Calculated properties

Compound & Space group & Case & Method & Remark & CBM depth below vacuum [eV] \\
\hline
(1 0 0)-oriented AuSc$_3$O$_6$ surface & P$\bar{1}$ & 9.6 Å thin film & r2SCAN meta-GGA & - & 3.51 \\
(1 1 0)-oriented Bi$_3$NaO$_4$Br$_2$ surface & Amm2 & 5.9 Å thin film & r2SCAN+D4 & - & 2.50 \\
(11$\bar{2}$0)-oriented ordered AlAs$_{0.5}$Sb$_{0.5}$ surface & P3m1 & 8.3 Å thin film & DFT (PBEsol) & - & 3.94 \\
Ga5P2AsSb2 & Imm2 & (010) surface, 8.1 Å film & DFT (PBEsol) & - & 4.15 \\
(1 0 0)-oriented Tl$_2$FrCl$_3$ surface & I4/mmm & 4.7 Å thin film & N12-SX & - & 1.37 \\
(0 0 1)-oriented PbTe$_2$ surface & Pa$\bar{3}$ & 7.6 Å thin film & HLE16 & - & 4.28 \\
(1 0 0)-oriented ordered Mg$_{0.5}$Zn$_{0.5}$Se surface & Pna2$_1$ & 10.6 Å thin film & DFT (PBEsol) & - & 3.80 \\
Ga2PSb & I-42d & (110) surface, 12.3 Å film & r2SCAN+D3(BJ) & - & 4.03 \\
(0 1 0)-oriented ScYN$_2$ surface & C2/m & 5.0 Å thin film & HSE03 & - & 2.57 \\
RbAuCdS2 & Pcca & (001) surface, 7.0 Å film & vdW-DF3-opt1 & - & 2.96 \\
(1 0 0)-oriented SnPtSe surface & Pca2$_1$ & 12.5 Å thin film & r2SCAN meta-GGA & - & 4.71 \\
(11$\bar{2}$0)-oriented Al$_2$Ga$_3$N$_3$P$_2$ surface & R3m & 5.1 Å thin film & EV93 & - & 3.71 \\
BaSr2Sc2O6 & I4/mmm & (101) surface, 12.0 Å film & SCAN+rVV10 & - & 1.75 \\
InGaAlP3 & Cc & (010) surface, 11.9 Å film & HSE06 hybrid DFT & - & 3.81 \\
(0 1 0)-oriented TiZrGe$_2$O$_8$ surface & Cmm2 & 9.8 Å thin film & HSE06 hybrid DFT & - & 5.17 \\
(1 1 1)-oriented Rb$_2$PoBr$_6$ surface & Fm$\bar{3}$m & 18.7 Å thin film & r2SCAN meta-GGA & - & 3.81 \\
CaCu2GeS4 & I-42m & (100) surface, 8.7 Å film & DFT (PBEsol) & - & 3.90 \\
CdAs2 & P41212 & (001) surface, 5.1 Å film & DFT (PBEsol) & - & 3.56 \\
GaHgTeI & - & Zn-for-Ga substitution in a sheet, sublattice concentration 1/9 & HISS & doubtful & 5.26 \\
(0 1 0)-oriented Zn$_2$HgSSe$_2$ surface & Cm & 6.0 Å thin film & r2SCAN meta-GGA & - & 4.00 \\
alpha-PbO2 & Pbcn & (010) surface, 5.9 Å film & r2SCAN+rVV10 & - & 6.95 \\
HgCd$_2$Te$_3$ & - & (100)-oriented film, ~14 Å thick ({11-20} of the parent hexagonal lattice) & r2SCAN meta-GGA & - & 3.98 \\
(0 1 0)-oriented TlKO surface & C2/m & 7.2 Å thin film & HSEsol & - & 2.00 \\
(11$\bar{2}$0)-oriented LuTeH surface & P$\bar{6}$m2 & 3.9 Å thin film & r2SCAN+D3(BJ)-ATM+SOC & - & 4.82 \\